{"formula": "Hf2Ge", "sg": "I4/mcm, #140", "xc": "AM05", "E_form [eV atom⁻¹]": -0.7}
{"formula": "PtIrRh6", "sg": "P4/nmm, #129", "case": "2/2 superlattice", "xc": "LDA", "remark": "doubtful: it includes the strain energy of another functional's geometry", "E_form [eV atom⁻¹]": 0.0}
{"formula": "Zn2SiGeP4", "sg": "Pm", "case": "1 + 1 superlattice", "xc": "BEEF-vdW", "remark": "doubtful: it includes the strain energy of another functional's geometry", "E_form [eV atom⁻¹]": -0.2}
{"formula": "Cd5Ag", "sg": "P4/mmm, #123", "xc": "r²SCAN", "E_form [eV atom⁻¹]": 0.0}
{"formula": "Ni2HfSi2", "sg": "I4/mmm, #139", "xc": "MACE-MPA-0 (machine-learned potential)", "E_form [eV atom⁻¹]": -0.8}
{"formula": "Cu4Ge2TeSSe4", "sg": "Cm, #8", "case": "2/2 superlattice", "xc": "GGA-PBEsol", "E_form [eV atom⁻¹]": -0.2}
{"formula": "GaRhMo3V3", "sg": "R3, #146", "case": "1/1 superlattice", "xc": "GGA-PBEsol", "E_form [eV atom⁻¹]": -0.2}
{"formula": "InPdV2Nb2", "sg": "Cmm2, #35", "case": "2/2 superlattice", "xc": "r²SCAN", "E_form [eV atom⁻¹]": -0.2}
{"formula": "BiInTe2", "sg": "R-3m, #166", "xc": "GGA-PBEsol", "E_form [eV atom⁻¹]": -0.2}
{"formula": "CuMoTi", "sg": "P4/nmm, #129", "xc": "r²SCAN", "E_form [eV atom⁻¹]": -0.2}
{"formula": "InAgSeS", "sg": "R3m, #160", "case": "1/1 superlattice", "xc": "PET-OMat-S (machine-learned potential)", "E_form [eV atom⁻¹]": -0.3}
{"formula": "CdTi2C", "sg": "R-3m", "xc": "LDA", "E_form [eV atom⁻¹]": -0.7}